| Crystal | Symmetry | Case | Functional | Remark | Result |
|---|---|---|---|---|---|
| moly disilicide (MoSi2) | I4/mmm, #139 | isolated 1.13 nm thick (110) slab, 5 atomic layers thick, top surface covered by an ordered fluorine overlayer at 5.6 atoms nm⁻² | RPBE on rescaled r2SCAN geometries | - | density of states at the Fermi energy per conductor atom 0.316 states/(eV atom) |
| bare TiN(100) | - | reaction [C2H3O2]* + Ru(tmm)(CO)3 → [C2H3O2]Ru(tmm)(CO)2* + CO (Ru(tmm)(CO)3 = tricarbonyl(trimethylenemethane)ruthenium) at a full inhibitor layer of acetic acid (bound by AcOH → C2H3O2* + ½ H2; 5.6 per nm²), 1.78 nm² cell, gas at 10 Pa | transition-state theory on r2SCAN+rVV10 | not checked against measurements; from a constrained structure, not a true saddle; the final products' energy is unknown; with estimated vibrations | log10 of the net rate per site in s⁻¹ at 150 °C, ignoring competing reactions -45.1; log10 of the net rate per site in s⁻¹ at 250 °C, ignoring competing reactions -36.9; log10 of the net rate per site in s⁻¹ at 350 °C, ignoring competing reactions -31.3 |
| Gd,Ti-codoped polar orthorhombic (Pca2_1) ZrO2 with Gd on 6.25% and Ti on 3.12% of the cation sites and compensating vacancies on 1.56% of the O sites | - | no applied stress, random alloy modelled by one Zr29Gd2TiO63 SQS, single-domain, axis convention: 1 the longest axis, 3 parallel to P on the fluorite-referenced branch | HSE06 hybrid DFT | not checked against measurements | stiffness tensor element c44 76 GPa; stiffness tensor element c55 51 GPa; stiffness tensor element c66 101 GPa |
| gaseous WBr2⁻ | - | anion of: tungsten dibromide | ωB97M-V//ωB97X-D3(BJ) | a ground state's spin is unsure | ground-state spin multiplicity (2S + 1) 6 |
| O at the Σ19 (116)[1-10] symmetric tilt grain boundary in bcc Mo | - | interstitial, 1.63 solute atoms per nm² | r2SCAN meta-GGA | - | minimum O-Mo distance 2.01 Å; Bader charge of the O solute -1.22 e; GB expansion along the plane normal, referenced to the clean GB 0.14 Å |
| three-coordinate N bonded to three Si atoms in place of a dangling-bond Si near the HfO2/Si(001) boundary | - | 0.7 Å deep in Si, interface 2, bottom Si(001)/HfO2 interface | TASK | one site in one model; its depth differs with its charge; the same calculation in HSE06 missed its lab check | defect level (0/-2) above E_V of silicon 0.93 eV |
| Ir/Ti/Ir sandwich with fcc (111) leads and a 7-plane hcp Ti(0001) spacer | - | bottom layer first, near-coincidence cell with 16, 13 and 16 surface unit cells, strain no more than 1.8%, twist angles between neighbouring crystals' close-packed directions θ_1 = 14°, θ_2 = 14°, leads mutually twinned | PBEsol + spin-orbit coupling + Landauer transport | the same calculation in r2SCAN missed its lab check on sharp joins of pure metals; an idealized interface | resistance–area product (RA) 3.63 fΩ m²; mean electron reflectivity 87.1 %; Landauer–Büttiker conductance per unit area 0.2399 ×10¹⁵ S/m² |
| ZnO (wurtzite), Li content 16.7% and Al content 16.7% of cation sites | - | relaxed lattice parameters and positions (zero stress), one Zn32Li8Al8O48 SQS, no configurational averaging | HSE06 hybrid DFT | not checked against measurements | static dielectric tensor component ε_11 = ε_22 at constant strain (3 ∥ c) 8.30; static dielectric tensor component ε_33 at fixed strain 9.11 |